Computed values

With r²SCAN+rVV10//rev-vdW-DF2, we obtain for solid Ti(C13H21)Cl3 (C13H21 has SMILES CCCC[c-]1c(C)c(C)c(C)c1C) (molecular solid, Pbca (No. 61), 8 formula units per unit cell) (remark: the same calculation in rev-vdW-DF2 missed its lab check on differences between like compounds) a ΔE$_{sub}$ (static, no vibrations) of 133.4 kJ mol⁻¹ and an approximate solid-to-gas enthalpy change at 298 K (static energy change − 2RT) of 128.5 kJ mol⁻¹.
With r²SCAN-D4//rev-vdW-DF2, we obtain for the sublimation Al2(C7H10NO)2(Me)4(s) → Al2(C7H10NO)2(Me)4(g) (C7H10NO has SMILES [O-]N=C1CC2CCC1C2) (molecular solid, C2/c, 2 f.u. per primitive cell) (remark: the same calculation in rev-vdW-DF2 missed its lab check on differences between like compounds) a ΔE$_{sub}$ (static, no vibrations) of 137.8 kJ mol⁻¹, an approximate solid-to-gas enthalpy change at 298 K (static energy change − 2RT) of 132.8 kJ mol⁻¹ and a DFT-D4 dispersion term in the electronic sublimation energy of 87.5 kJ mol⁻¹.
Calculations on solid Cu(C8H14NO)2 (C8H14NO has SMILES CC([O-])=CC(C)=NC(C)C) (molecular solid, C2/c, 2 f.u. per primitive cell) with rev-vdW-DF2 (remark: this method missed its lab check on differences between like compounds; this functional's sublimation energies depend on the pseudopotentials) yield a ΔE$_{sub}$ (static, no vibrations) of 126.4 kJ mol⁻¹, a latent heat of sublimation at 298 K of 122.5 kJ mol⁻¹, a negative of the intermolecular lattice energy of 131.0 kJ mol⁻¹ and a negative of the monomer deformation energy in the crystal (−E$_{def}$) of -4.6 kJ mol⁻¹.
With r²SCAN+rVV10//rev-vdW-DF2, we obtain for the sublimation 1/2 Ga2(NMe2)4(Me)2(s) → GaC5H15N2(g) (molecular solid, space group P21/c, 4 f.u. per primitive cell, ordered approximation to the disordered crystal) (remark: the same calculation in rev-vdW-DF2 missed its lab check on differences between like compounds) a ΔE$_{sub}$ (static, no vibrations) of 148.5 kJ mol⁻¹ and a latent heat of sublimation at 298 K of 143.2 kJ mol⁻¹.
With r²SCAN+rVV10//rev-vdW-DF2, we obtain for solid Cd(C8H20N2)(hfac)2 (C8H20N2 has SMILES CCN(C)CCN(C)CC) (molecular solid, space group P21/c, 4 f.u. per primitive cell, ordered approximation to the disordered crystal) (remark: the same calculation in rev-vdW-DF2 missed its lab check on differences between like compounds) a ΔE$_{sub}$ (static, no vibrations) of 156.9 kJ mol⁻¹ and an approximate solid-to-gas enthalpy change at 298 K (static energy change − 2RT) of 152.0 kJ mol⁻¹.
Calculations on solid Al(C10H18N3)H2 (C10H18N3 has SMILES CN(C)Cc1ccc(CN(C)C)[n-]1) (molecular solid, P21/c, 4 f.u. per primitive cell) with r²SCAN-D4//rev-vdW-DF2 (remark: the same calculation in rev-vdW-DF2 missed its lab check on differences between like compounds) yield a ΔE$_{sub}$ (static, no vibrations) of 94.5 kJ mol⁻¹, an approximate solid-to-gas enthalpy change at 298 K (static energy change − 2RT) of 89.5 kJ mol⁻¹ and a DFT-D4 dispersion term in the electronic sublimation energy of 56.0 kJ mol⁻¹.
Calculations on solid C8H12GeO8 (SMILES CC(=O)[O][Ge]([O]C(C)=O)([O]C(C)=O)[O]C(C)=O) (molecular crystal, sp. gr. P$\bar{4}$21c, Z(primitive) = 2, assumed isotypic with the Si analogue) with r²SCAN+rVV10//rev-vdW-DF2 (remark: the same calculation in rev-vdW-DF2 missed its lab check on differences between like compounds) yield a ΔE$_{sub}$ (static, no vibrations) of 121.8 kJ mol⁻¹ and a latent heat of sublimation at 298 K of 116.2 kJ mol⁻¹.
With PBE0-D4//rev-vdW-DF2, we obtain for solid Ir(C6H10)(C5H5) (C6H10 has SMILES C=CCCC=C) (molecular crystal, space group Pc, 2 formula units per primitive cell, hypothetical packing copied from the Co analogue, an ordered model of a disordered crystal) (remark: the same calculation in rev-vdW-DF2 missed its lab check on differences between like compounds) a ΔE$_{sub}$ (static, no vibrations) of 85.4 kJ mol⁻¹, an approximate solid-to-gas enthalpy change at 298 K (static energy change − 2RT) of 80.5 kJ mol⁻¹ and a DFT-D4 dispersion term in the electronic sublimation energy of 91.6 kJ mol⁻¹.